DFT results

Ga4AlP2As3 in Imm2 by r²SCAN => longitudinal sound speed in the polycrystalline material 5.688 km/s, transverse acoustic velocity vT in polycrystalline form 3.337 km/s, elastic Debye temperature θD 394.4 K
Rh7Al in Fm-3m by GFN1-xTB (tight binding) => longitudinal sound speed in the polycrystalline material 5.306 km/s, transverse acoustic velocity vT in polycrystalline form 3.016 km/s, elastic Debye temperature θD 418.9 K
Fe2Co2Ga in R-3m by r²SCAN => longitudinal sound speed in the polycrystalline material 5.936 km/s, transverse acoustic velocity vT in polycrystalline form 3.338 km/s, elastic Debye temperature θD 487.1 K
Co5Pt6 in Immm by r²SCAN => longitudinal sound speed in the polycrystalline material 4.381 km/s, transverse acoustic velocity vT in polycrystalline form 2.215 km/s, elastic Debye temperature θD 306.3 K
Sc2Zr2O7 in Fd-3m by SevenNet-l3i5 (machine-learned potential) => longitudinal sound speed in the polycrystalline material 7.366 km/s, transverse acoustic velocity vT in polycrystalline form 3.892 km/s, elastic Debye temperature θD 559.0 K
MnFe2In3 in P4/mmm by r²SCAN (remark: not the ground state; doubtful: it relaxed to a cell whose proportions differ from the given one's by over 8%) => longitudinal sound speed in the polycrystalline material 4.197 km/s, transverse acoustic velocity vT in polycrystalline form 2.332 km/s, elastic Debye temperature θD 299.0 K
In3AlP2Sb2 in Pm by PET-MAD-S 1.6 (machine-learned potential) => longitudinal sound speed in the polycrystalline material 4.230 km/s, transverse acoustic velocity vT in polycrystalline form 2.280 km/s, elastic Debye temperature θD 247.6 K
LiLuPtGe in F-43m by MACE-MPA-0 (machine-learned potential) => longitudinal sound speed in the polycrystalline material 4.141 km/s, transverse acoustic velocity vT in polycrystalline form 2.120 km/s, elastic Debye temperature θD 276.4 K
NbIrCu4 in F-43m by HSE => longitudinal sound speed in the polycrystalline material 5.253 km/s, transverse acoustic velocity vT in polycrystalline form 2.694 km/s, elastic Debye temperature θD 384.8 K
TaPd in R-3m by HISS => longitudinal sound speed in the polycrystalline material 4.358 km/s, transverse acoustic velocity vT in polycrystalline form 1.884 km/s, elastic Debye temperature θD 249.9 K
InAl4P4Sb in Imm2 by r²SCAN => longitudinal sound speed in the polycrystalline material 6.314 km/s, transverse acoustic velocity vT in polycrystalline form 3.537 km/s, elastic Debye temperature θD 412.1 K
Cu3PS4 in P-43m by GGA-PBEsol => longitudinal sound speed in the polycrystalline material 5.688 km/s, transverse acoustic velocity vT in polycrystalline form 2.785 km/s, elastic Debye temperature θD 364.1 K
V7AlN2 in Fm-3m by BEEF-vdW => longitudinal sound speed in the polycrystalline material 7.527 km/s, transverse acoustic velocity vT in polycrystalline form 3.704 km/s, elastic Debye temperature θD 537.6 K
BaCaY4O8 in F-43m by MACE-MPA-0 (machine-learned potential) => longitudinal sound speed in the polycrystalline material 5.898 km/s, transverse acoustic velocity vT in polycrystalline form 2.908 km/s, elastic Debye temperature θD 376.8 K
ZrSb in P213 by PET-OMat-S (machine-learned potential) => longitudinal sound speed in the polycrystalline material 4.670 km/s, transverse acoustic velocity vT in polycrystalline form 2.550 km/s, elastic Debye temperature θD 298.0 K
Zr3Ge in Pm-3n by PET-OMat-S (machine-learned potential) => longitudinal sound speed in the polycrystalline material 4.503 km/s, transverse acoustic velocity vT in polycrystalline form 2.156 km/s, elastic Debye temperature θD 263.0 K